Computed values

When the (110) face of cubic antiperovskite Ca₃GeO is calculated with r2SCAN, the surface energy γ is 0.85 J/m².
When the (001) surface of LiBaGe2 (space group Pnma) is calculated with PBE, the surface energy γ is 0.34 J/m².
When the (001) surface of ThPt3B (space group P4mm) is calculated with r²SCAN+rVV10, the surface energy γ is 1.65 J/m².
When the (0001) face of CsC₂ (space group P6₃/mmc) (another cut) is calculated with r²SCAN+rVV10, the surface energy γ is 0.18 J/m².
When the (301) face of Cs₂PdCl₄ (space group I4/mmm) is calculated with r²SCAN+rVV10, the surface energy γ is 0.21 J/m².
When the (100) face of BaAc₃ (space group Pm-3m) is calculated with PBE, the surface energy γ is 0.52 J/m².
We ran r2SCAN on the (103) surface of CaNi2Ge2 (space group I4/mmm) (no spin) and found that its surface energy γ is 1.04 J/m².
When the (010) face of CsBaInSe₃ (space group Cmcm) is calculated with r²SCAN+rVV10, the surface energy γ is 0.23 J/m².
We ran r2SCAN on the (103) face of CaRh₂Si₂ (space group I4/mmm) and found that its surface energy γ is 1.44 J/m².
When the (103) face of BaNi₂Ge₂ (space group I4/mmm) (no spin) is calculated with r²SCAN+rVV10, the surface energy γ is 0.91 J/m².
We ran r²SCAN+rVV10 on the (101) face of scheelite SrWO₄ (space group I4₁/a) and found that its surface energy γ is 0.83 J/m².
We ran r²SCAN+rVV10 on the (001) surface of ThSb2 (space group P4/nmm) and found that its surface energy γ is 0.79 J/m².